Relaxed structures from a DFT study of atomic Cl adsorbed on Rh(100)

They can include metastable forms and reference structures, such as a clean host or a free molecule. Learned potentials proposed many of the starting structures, and made any amorphous part.

A slab (ClRh80), relaxed in rev-vdW-DF2 with the first 48 atoms held:
81
Lattice="10.7803 0 0 0 10.7803 0 0 0 22.5" pbc="T T F"
Rh 0 0 6
Rh 2.695 0 6
Rh 5.39 0 6
Rh 8.085 0 6
Rh 0 2.695 6
Rh 2.695 2.695 6
Rh 5.39 2.695 6
Rh 8.085 2.695 6
Rh 0 5.39 6
Rh 2.695 5.39 6
Rh 5.39 5.39 6
Rh 8.085 5.39 6
Rh 0 8.085 6
Rh 2.695 8.085 6
Rh 5.39 8.085 6
Rh 8.085 8.085 6
Rh 1.347 1.347 7.906
Rh 4.043 1.347 7.906
Rh 6.738 1.347 7.906
Rh 9.433 1.347 7.906
Rh 1.347 4.043 7.906
Rh 4.043 4.043 7.906
Rh 6.738 4.043 7.906
Rh 9.433 4.043 7.906
Rh 1.347 6.738 7.906
Rh 4.043 6.738 7.906
Rh 6.738 6.738 7.906
Rh 9.433 6.738 7.906
Rh 1.347 9.433 7.906
Rh 4.043 9.433 7.906
Rh 6.738 9.433 7.906
Rh 9.433 9.433 7.906
Rh 0 0 9.811
Rh 2.695 0 9.811
Rh 5.39 0 9.811
Rh 8.085 0 9.811
Rh 0 2.695 9.811
Rh 2.695 2.695 9.811
Rh 5.39 2.695 9.811
Rh 8.085 2.695 9.811
Rh 0 5.39 9.811
Rh 2.695 5.39 9.811
Rh 5.39 5.39 9.811
Rh 8.085 5.39 9.811
Rh 0 8.085 9.811
Rh 2.695 8.085 9.811
Rh 5.39 8.085 9.811
Rh 8.085 8.085 9.811
Rh 1.347 1.347 11.725
Rh 4.045 1.347 11.728
Rh 6.737 1.347 11.726
Rh 9.43 1.347 11.728
Rh 1.347 4.037 11.73
Rh 6.738 4.04 11.728
Rh 4.033 4.053 11.745
Rh 9.443 4.053 11.747
Rh 1.347 6.738 11.736
Rh 4.048 6.738 11.729
Rh 6.738 6.738 11.725
Rh 9.427 6.738 11.73
Rh 1.347 9.438 11.73
Rh 4.032 9.422 11.746
Rh 6.737 9.436 11.728
Rh 9.443 9.422 11.746
Rh -0.001 0.02 13.554
Rh 2.699 0.019 13.555
Rh 5.395 0.003 13.556
Rh 8.083 0.004 13.556
Rh 2.699 2.676 13.555
Rh 5.395 2.692 13.556
Rh 8.083 2.691 13.556
Rh 10.779 2.675 13.555
Rh 2.732 5.353 13.584
Rh 5.41 5.388 13.554
Rh 8.066 5.388 13.555
Rh 10.746 5.356 13.588
Rh 2.731 8.12 13.585
Rh 5.41 8.088 13.555
Rh 8.066 8.088 13.555
Rh 10.745 8.121 13.587
Cl 1.345 6.738 15.168

A slab (ClRh80), relaxed in rev-vdW-DF2 with the first 48 atoms held:
81
Lattice="10.7803 0 0 0 10.7803 0 0 0 22.5" pbc="T T F"
Rh 0 0 6
Rh 2.695 0 6
Rh 5.39 0 6
Rh 8.085 0 6
Rh 0 2.695 6
Rh 2.695 2.695 6
Rh 5.39 2.695 6
Rh 8.085 2.695 6
Rh 0 5.39 6
Rh 2.695 5.39 6
Rh 5.39 5.39 6
Rh 8.085 5.39 6
Rh 0 8.085 6
Rh 2.695 8.085 6
Rh 5.39 8.085 6
Rh 8.085 8.085 6
Rh 1.347 1.347 7.906
Rh 4.043 1.347 7.906
Rh 6.738 1.347 7.906
Rh 9.433 1.347 7.906
Rh 1.347 4.043 7.906
Rh 4.043 4.043 7.906
Rh 6.738 4.043 7.906
Rh 9.433 4.043 7.906
Rh 1.347 6.738 7.906
Rh 4.043 6.738 7.906
Rh 6.738 6.738 7.906
Rh 9.433 6.738 7.906
Rh 1.347 9.433 7.906
Rh 4.043 9.433 7.906
Rh 6.738 9.433 7.906
Rh 9.433 9.433 7.906
Rh 0 0 9.811
Rh 2.695 0 9.811
Rh 5.39 0 9.811
Rh 8.085 0 9.811
Rh 0 2.695 9.811
Rh 2.695 2.695 9.811
Rh 5.39 2.695 9.811
Rh 8.085 2.695 9.811
Rh 0 5.39 9.811
Rh 2.695 5.39 9.811
Rh 5.39 5.39 9.811
Rh 8.085 5.39 9.811
Rh 0 8.085 9.811
Rh 2.695 8.085 9.811
Rh 5.39 8.085 9.811
Rh 8.085 8.085 9.811
Rh 1.347 1.347 11.728
Rh 4.039 1.344 11.727
Rh 6.737 1.348 11.728
Rh 9.436 1.344 11.726
Rh 1.347 4.042 11.728
Rh 4.04 4.045 11.727
Rh 6.737 4.042 11.728
Rh 9.435 4.045 11.727
Rh 1.348 6.737 11.728
Rh 4.051 6.744 11.741
Rh 6.737 6.736 11.745
Rh 9.424 6.745 11.74
Rh 1.348 9.433 11.728
Rh 4.053 9.424 11.742
Rh 6.738 9.433 11.744
Rh 9.423 9.424 11.741
Rh 0.006 0.002 13.555
Rh 2.692 0.002 13.555
Rh 5.385 0.022 13.551
Rh 8.095 0.021 13.551
Rh 0.001 2.695 13.553
Rh 2.697 2.695 13.553
Rh 5.392 2.693 13.552
Rh 8.086 2.694 13.552
Rh 0.007 5.388 13.555
Rh 2.69 5.387 13.555
Rh 5.382 5.366 13.551
Rh 8.097 5.366 13.551
Rh 0.018 8.085 13.555
Rh 2.678 8.085 13.556
Rh 5.324 8.089 13.629
Rh 8.15 8.087 13.625
Cl 6.739 7.991 15.517

A slab (ClRh80), relaxed in rev-vdW-DF2 with the first 48 atoms held:
81
Lattice="10.7803 0 0 0 10.7803 0 0 0 22.5" pbc="T T F"
Rh 0 0 6
Rh 2.695 0 6
Rh 5.39 0 6
Rh 8.085 0 6
Rh 0 2.695 6
Rh 2.695 2.695 6
Rh 5.39 2.695 6
Rh 8.085 2.695 6
Rh 0 5.39 6
Rh 2.695 5.39 6
Rh 5.39 5.39 6
Rh 8.085 5.39 6
Rh 0 8.085 6
Rh 2.695 8.085 6
Rh 5.39 8.085 6
Rh 8.085 8.085 6
Rh 1.347 1.347 7.906
Rh 4.043 1.347 7.906
Rh 6.738 1.347 7.906
Rh 9.433 1.347 7.906
Rh 1.347 4.043 7.906
Rh 4.043 4.043 7.906
Rh 6.738 4.043 7.906
Rh 9.433 4.043 7.906
Rh 1.347 6.738 7.906
Rh 4.043 6.738 7.906
Rh 6.738 6.738 7.906
Rh 9.433 6.738 7.906
Rh 1.347 9.433 7.906
Rh 4.043 9.433 7.906
Rh 6.738 9.433 7.906
Rh 9.433 9.433 7.906
Rh 0 0 9.811
Rh 2.695 0 9.811
Rh 5.39 0 9.811
Rh 8.085 0 9.811
Rh 0 2.695 9.811
Rh 2.695 2.695 9.811
Rh 5.39 2.695 9.811
Rh 8.085 2.695 9.811
Rh 0 5.39 9.811
Rh 2.695 5.39 9.811
Rh 5.39 5.39 9.811
Rh 8.085 5.39 9.811
Rh 0 8.085 9.811
Rh 2.695 8.085 9.811
Rh 5.39 8.085 9.811
Rh 8.085 8.085 9.811
Rh 1.337 1.337 11.746
Rh 6.748 1.337 11.746
Rh 4.042 1.351 11.728
Rh 9.433 1.353 11.73
Rh 1.351 4.043 11.728
Rh 4.043 4.043 11.727
Rh 6.735 4.043 11.728
Rh 9.433 4.043 11.726
Rh 1.337 6.748 11.746
Rh 4.042 6.735 11.728
Rh 6.748 6.748 11.746
Rh 9.433 6.732 11.73
Rh 1.353 9.433 11.73
Rh 4.043 9.433 11.725
Rh 6.732 9.433 11.73
Rh 9.433 9.433 11.736
Rh 0.036 0.035 13.585
Rh 2.714 0.003 13.555
Rh 5.371 0.003 13.555
Rh 8.05 0.035 13.585
Rh 0.003 2.714 13.555
Rh 2.699 2.699 13.557
Rh 5.387 2.699 13.557
Rh 8.082 2.714 13.555
Rh 0.003 5.371 13.555
Rh 2.699 5.387 13.557
Rh 5.387 5.387 13.557
Rh 8.082 5.371 13.555
Rh 0.036 8.05 13.585
Rh 8.05 8.05 13.585
Rh 2.714 8.083 13.555
Rh 5.371 8.083 13.555
Cl 9.432 9.433 15.166
